First-principles data

Cs8Hg7RuH8F48 (space group P1)
functional: r2SCAN
bulk modulus B0: 16 GPa

Ga3AsTe2Se (space group Cm, monoclinic)
functional: r2SCAN+rVV10
bulk modulus B0: 44 GPa

Hg3BeTe4 (space group P-43m, cubic)
functional: r2SCAN+rVV10
bulk modulus B0: 47 GPa

Na4AgCl5 (space group Immm, orthorhombic)
functional: r2SCAN+rVV10
bulk modulus B0: 33 GPa

Rh2PtSn4 (space group C2/m, monoclinic)
functional: r2SCAN
bulk modulus B0: 128 GPa

Mg2NiNb2O8 (space group C2/c, monoclinic)
functional: r2SCAN
bulk modulus B0: 158 GPa

Ca3Rh4Sn4 (space group I-43m)
functional: r2SCAN
bulk modulus B0: 94 GPa

BaRu3O9 (space group P21/m)
functional: r2SCAN
bulk modulus B0: 113 GPa

Zr3GeO8 (space group I-42m, tetragonal), spin-restricted
functional: r2SCAN
bulk modulus B0: 218 GPa

Y4Mg3Zn (space group P4/mmm, tetragonal)
functional: r2SCAN+rVV10
bulk modulus B0: 48 GPa

YIrSi (space group Pnma, orthorhombic)
functional: r2SCAN+rVV10
bulk modulus B0: 156 GPa

ZnGe15Si16S48 (space group P1)
functional: r2SCAN+D4
bulk modulus B0: 19 GPa

RbFe2Se3 (space group Cmcm)
functional: r2SCAN
bulk modulus B0: 18 GPa

Rb2MgZnF6 (space group P4/mmm, tetragonal)
functional: r2SCAN
bulk modulus B0: 80 GPa

ZrSbSe (space group Immm, orthorhombic)
functional: r2SCAN
bulk modulus B0: 82 GPa

Lu17Al6VO36 (space group P1, triclinic)
functional: r2SCAN
bulk modulus B0: 178 GPa